DFT results

the rhombohedral Br6 Hg2 Na1 Rb1 (11-20) surface (R-3) (7.1 Å thick film) was studied in DFT (PBEsol) (remark: doubtful: the cells may differ in a second way, such as a distortion that only some of them made, so their differences needn't come from the stated change), where its CBM depth below vacuum equals 4.08 eV.
Within GW (G0W0 from r²SCAN), monoclinic H1 K1 Sn1 (P2<sub>1</sub>/m) is found to have a computed direct gap E<sub>g</sub>,dir of 1.237 eV.
The (010) surface of VRh5 (Cmmm) (11.2 Å film) was studied in DFT (r2SCAN), where its vacuum work function equals 4.66 eV.
Within DFT (LDA), the Ag<sub>Pd</sub> defect in orthorhombic Hf1 Pd1 (Cmcm) (1 out of 12) (remark: doubtful: it includes the strain energy of another functional's geometry) is found to have a substitution energy E<sub>sub</sub> of 1.63 eV.
Within hybrid DFT (HSE06), zinc-blende cadmium monosulfide (F-43m) is found to have a computed largest eigenvalue gap in the neighborhood of the Fermi level of 2.131 eV and a computed HOMO-LUMO energy gap ΔE<sub>HL</sub> of 2.131 eV. In experiments on it, the band gap is 2.4 eV (zincblende, 300 K, direct).
monoclinic Be1 Cl3 Tl1 (C2/m) was studied in r²SCAN+rVV10, where its computed direct gap E<sub>g</sub>,dir equals 4.354 eV.
the cubic Co1 Ga1 Ru1 Ta1 (110) surface (F-43m) (8.5 Å thick film) was studied in AM05, where its magnetic moment per atom equals 0.00 Bohr magnetons per atom.
Within DFT (r2SCAN), the orthorhombic N5 Ti1 V1 Zr3 (010) surface (Imm2) (8.9 Å thick film) (remark: not the ground state) is found to have a N(E) within ~0.2 eV of E<sub>F</sub> of 0.308 states/eV per atom and a maximum spin magnetic moment on a single atom of 1.922 μB.
the monoclinic Al2 Ga3 P4 Sb1 (010) surface (Cm) (3.9 Å thick film) was studied in DFT (LDA), where its E<sub>vac</sub> − E<sub>VBM</sub> equals 5.60 eV.
Within DFT (PBEsol), tetragonal Co1 Pd2 Pt2 (I4/mmm) is found to have a N(E) within ~0.2 eV of E<sub>F</sub> of 1.184 states/eV per atom, a spin polarization near E<sub>F</sub> of -20.14 %, a polycrystalline shear modulus in the Voigt-Reuss-Hill approximation of 93.17 GPa, an E<sub>VRH</sub> of 247.1 GPa, an elastic stiffness constant C<sub>11</sub> of 426.5 GPa and an elastic stiffness constant C<sub>12</sub> of 119.1 GPa.
the orthorhombic Mg5 Sb1 (100) surface (Cmmm) (6.6 Å thick film) was studied in DFT (PBEsol), where its N(E) within ~0.2 eV of E<sub>F</sub> equals 0.438 states/eV per atom.
An isolated sheet of Br1 Cl1 O4 U2 was studied in hybrid DFT (HSE06) (remark: doubtful: it includes the strain energy of another functional's geometry), where its mixing energy relative to isostructural UO<sub>2</sub>Br and UO<sub>2</sub>Cl sheets equals -0.295 meV per atom.
Within DFT (LDA), tetragonal Ga2 Mn1 Pd1 (P4/mmm) (remark: doubtful: it includes the strain energy of another functional's geometry) is found to have a formation energy per atom of -0.31 eV/atom.
The P<sub>Se</sub> defect (site 1 of 2) in trigonal Pt2 S2 Se4 Ti1 (P-3m1) (1 out of 16) was studied in r²SCAN+D3(BJ), where its lattice parameter along the a axis equals 3.633 Å, its lattice constant c equals 16.12 Å, its average distance from the dopant site to its 3 nearest neighbors equals 2.367 Å and its relative change in mean atomic volume equals -1.983 %.
Within SG4, the monoclinic As1 In3 Sb2 (100) surface (C2/m) (9.1 Å thick film) (remark: doubtful: it includes the strain energy of another functional's geometry) is found to have a specific surface energy of 0.39 J m-2.
The In<sub>Hg</sub> defect in tetragonal Ag1 Al1 Hg2 S4 (I-42m) (1 out of 8) was studied in OFR2 (remark: doubtful: it includes the strain energy of another functional's geometry), where its substitution energy E<sub>sub</sub> equals -0.37 eV.